First-principles data

In₂Ga₃Al₂P₇ in R3m, substitutional Tl on the In site (Tl_In) (site 1 of 2), 16.7% Tl; optB88-vdW; theoretical max. energy gap near EF 0.900 eV; theoretical E_LUMO − E_HOMO 0.900 eV
ordered Hg₀.₂₅Zn₀.₇₅S₀.₂₅Te₀.₇₅ in P3m1, (112̄0) facet, 8.5 Å film; DFT-HSE06 (remark: doubtful: it includes the strain energy of another functional's geometry); surface energy γ 0.1 J/m2
InGa5P3As3 in P3m1, neutral Ga vacancy (site 5 of 5), 36-atom cell, from the pure elements; SCAN+rVV10 (remark: doubtful: it includes the strain energy of another functional's geometry); ΔEf 3.6 eV
Hf₂Zn₃In in Fmmm, neutral Zn vacancy (V_Zn) (next to 6 Hf, 3 In and 2 Zn), 36-atom cell, from the pure elements; DFT-PBEsol; ΔEf 2.0 eV
Ag₂SnTe₃ in Fdd2; HISS; theoretical Eg^dir 0.469 eV; harmonic mean of the directional hole effective masses 0.167 mₑ
ordered In₀.₅Ga₀.₅Sb in C222; DFT-r2SCAN; a-axis length 3.169 angstrom; b 24.05 angstrom; c lattice constant 8.056 angstrom
ScTe₃ in Cmcm; N12-SX; density of states within about 0.2 eV of the Fermi energy 0.167 states/eV per atom
TiZnIn2 in P4/mmm; PET-OMat-S (machine-learned potential); formation enthalpy -0.1 eV/atom